Task: estimate the PET-OMat-S (machine-learned potential) result for TaWNb2Si4As4 (No. 107).
Answer: lowest optical phonon frequency at Γ (imaginary shown as negative) 109.9 cm⁻¹

Q: What does LDA give for Y2Re2CSi2 (No. 12) (at 12 GPa)?
A: The mean density of states in a window of roughly ±0.2 eV centred on E_F is 0.519 states/eV per atom.

Task: estimate the BEEF-vdW result for PtS2 (No. 164) (on the lattice of NiS2).
Answer: c44 49.83 GPa and Poisson's ratio (Hill) 0.297

Task: estimate the r²SCAN result for Ba2Pt3CuSn4 (P-4m2) (at 1 GPa).
Answer: mean density of states in a window of roughly ±0.2 eV centred on E_F 0.471 states/eV per atom

Task: estimate the SCAN+rVV10 result for HfZr3SnO10 (No. 160).
Answer: calculated minimum vertical band gap 3.629 eV

Q: What does LDA give for 2H-MoSSe?
A: The V/N is 17.5 Å³ per atom.

Q: What does HISS give for CsUZrTe5 (No. 51) (+0.75% shear strain between [001] and [010]) (remark: doubtful)?
A: The magnetization M is 0.30 μ_B/atom.

Task: estimate the WC result for PbTiO3 (No. 38).
Answer: m_e* 0.81 m_e